First-principles data

derived from r²SCAN, and from the RPA on the lowest face (on RPBE's orbitals, with r²SCAN's relaxation) run on rock-salt MgSe [Fm-3m] finished: K_Ic (Griffith, RPA) = 0.328 MPa √m
derived from r²SCAN+rVV10, and from the RPA on the lowest face (on RPBE's orbitals, with r²SCAN+rVV10's relaxation) run on monoclinic F2O2Sr2 [C2/m] finished: K_Ic (Griffith, RPA) = 0.297 MPa √m